Simulation summary

crystal	space group	case	functional	remark	result
La2BiTe	Pmmn	-	HSE06	doubtful: it includes the strain energy of another functional's geometry	energy relative to the I41/amd order 4.568 meV/atom
Cs2Cu2HfSe4	P2	C222 order with 50% unlike pairs	HSE06	-	lattice constant a 5.989 Å; lattice constant b 5.823 Å; lattice constant c 8.031 Å; density 5.671 g/cm³; mean distance to the nearest neighbour 2.775 Å
F₆Os	#148	-	rVV10	-	density of states within about 0.2 eV of the Fermi level 0.920 states/eV per atom; spin polarisation near the Fermi level 100 %; largest spin moment on one atom 1.052 μB
GeIn₄STe₆	#164	(0001) plane strained biaxially by -3%, remaining dimensions unchanged	MS0	-	density of states within about 0.4 eV of the Fermi level 0.307 states/eV per atom